Computed values

| Formula | Case | Theory | Result |
|---|---|---|---|
| the gas-phase ligand exchange NiCl2 + Ga(CH3)3 → Ni(CH3)Cl + Ga(CH3)2Cl | - | ωB97X-D3(BJ) | Ni-C bond length in the first product (bond formed by the reaction) 1.92 angstrom; first-product Mayer bond order for the newly created Ni–C bond 1.07; q_Hirshfeld(Ni) in product 1 0.45 e; r(Ga–Cl) for the bond formed in the second product 2.17 angstrom; BO_Mayer(Ga–Cl) of the new bond in product 2 1.04; Hirshfeld charge on Ga in the second product 0.53 e |
| an intermediate of the gas-phase ligand exchange Ni(CH2CHCH2)Cp + SiH2I2 → NiCpI + SiH2ICH2CHCH2 | singlet, whose only reacting bonds are the old Ni-C and the new Ni-I | ωB97X-D3(BJ) | length of the Ni–C bond that is cleaved in the reaction 1.97 angstrom; Mayer bond order of the reaction's scissile Ni–C bond 0.93; length of the Si–I bond that is cleaved in the reaction 2.94 angstrom; Mayer bond order of the reaction's scissile Si–I bond 0.26; Ni–I distance (bond formed in the reaction) 2.45 angstrom; Mayer bond order for the nickel–iodine bond established in the course of the reaction 0.91 |
| the gas-phase protolysis Ni(CH2CHCH2)Cp + (CH3)3CNH2 → Ni((CH3)3CNH)Cp + CH3CHCH2 | - | ωB97X-D3(BJ) | length of the reacting Ni–C bond in the first reactant 1.94 angstrom; Ni-C Mayer BO (reacting bond, reactant 1) 1.96; Hirshfeld partial charge on the Ni atom of the first reactant 0.10 e; H–N interatomic distance for the bond undergoing reaction in the second reactant 1.02 angstrom; second-reactant Mayer bond order for the H–N bond that undergoes reaction 0.99 |
| gas-phase protolysis Ni(EtCp)2 + HI → Ni(EtCp)I + EtCpH | EtCpH: 1-ethylcyclopentadiene | ωB97X-D3(BJ) | length of the reacting Ni–C bond in the first reactant 2.18 angstrom; Ni-C Mayer BO (reacting bond, reactant 1) 1.85; Hirshfeld partial charge on the Ni atom of the first reactant 0.22 e; H–I interatomic distance for the bond undergoing reaction in the second reactant 1.61 angstrom; second-reactant Mayer bond order for the H–I bond that undergoes reaction 0.99 |
| the transition state of the gas-phase protolysis Ni(CH2CHCH2)Cp + H2O2 → Ni(OOH)Cp + CH3CHCH2 | singlet path | ωB97X-D3(BJ) | Ni···C separation in the bond undergoing cleavage 2.02 angstrom; MBO of the breaking Ni–C bond 0.98; H···O separation in the bond undergoing cleavage 1.21 angstrom; MBO of the breaking H–O bond 0.43; length of the developing nickel–oxygen bond 1.89 angstrom; MBO(Ni···O) for the bond being formed 0.55 |